Sn5Si3 in #115 by DFT (PBEsol) → density of states within about 0.2 eV of the Fermi level 0.141 states/eV per atom, shear modulus (Hill average) 25.72 GPa, Young's modulus (Hill average) 66.79 GPa, elastic constant C11 85.88 GPa, elastic constant C12 41.73 GPa, elastic constant C13 41.22 GPa
Nb3Au2 in #139 by AM05 → density of states within about 0.2 eV of the Fermi level 0.687 states/eV per atom
La3YIn4 in #123 by hybrid DFT (HSE06) → density of states within about 0.2 eV of the Fermi level 0.324 states/eV per atom
Hf3Nb3Pt2 in #25, with the lattice vectors of Ta3Nb3Pt2 by DFT (r2SCAN) → density of states within about 0.2 eV of the Fermi level 0.554 states/eV per atom, shear modulus (Hill average) 105.2 GPa, Young's modulus (Hill average) 274.7 GPa, Poisson's ratio (Hill average) 0.306, longitudinal speed of sound in a polycrystal 5.094 km/s, transverse speed of sound in a polycrystal 2.694 km/s